Computed values

With r2SCAN+SOC, we obtain for a neutral zinc vacancy (site 1 of 8) in Zn8S3Te5 in Pm (32-site supercell, all Δμ = 0 relative to the elemental phases) (remark: doubtful: it includes the strain energy of another functional's geometry) a formation energy E_f of 2.37 eV.

With rev-vdW-DF2, we obtain for ScPt2Ga7 in Fmmm an average DOS within approximately ±0.4 eV of the Fermi level of 0.278 states/eV per atom.

Calculations on AsNbO4 in P-1 with SevenNet-0+D3(BJ) (machine-learned potential) yield a Hill shear modulus of 28.28 GPa, a polycrystalline Young's modulus (Hill) of 70.26 GPa and a polycrystalline Poisson's ratio ν (Hill average) of 0.242.

With DFT (PBEsol), we obtain for the (010) surface of TiRu6Al5 in Cmmm (12.7 Å film) an average DOS within approximately ±0.2 eV of the Fermi level of 0.877 states/eV per atom.

Calculations on a selenium substitutional on tellurium (next to 3 Ge and 3 Sc) in a sheet of ScGeTe3 (substituted fraction x = 1/12) with r2SCAN meta-GGA yield a substitution energy E_sub of -0.68 eV.

With HSE06 hybrid DFT, we obtain for ZrScSr2O6 in P2_1/c an average DOS within approximately ±0.4 eV of the Fermi level of 0.687 states/eV per atom.

Calculations on a (10-10) slab of Zr8NO2 (≈12-Å-thick layer, indices in the ordered crystal's lattice basis) with HSE06 hybrid DFT yield a calculated electronic band gap of 0.00 eV.

Calculations on Mg3MoO6 in R-3 with HSE06 hybrid DFT yield a unit-cell edge length a of 8.590 Å and a cell parameter along the c axis of 10.12 Å.

Calculations on the ZnZr3O(110) surface in Cmcm (12.9 Å thick layer) with DFT-LDA (remark: doubtful: it includes the strain energy of another functional's geometry) yield a surface energy of 2.28 J/m².

Calculations on the (0001) surface of In2Te3 in R-3c (13.3 Å film) with DFT (PBEsol) yield an average DOS within approximately ±0.2 eV of the Fermi level of 0.419 states/eV per atom.

With r2SCAN meta-GGA, we obtain for the TiSi2C3(100) surface in Imm2 (9.4 Å thick layer) a CBM depth below vacuum of 3.73 eV.

Calculations on IrTaO4 in C2/m with DFT (PBEsol) yield a formation energy of -1.81 eV per atom.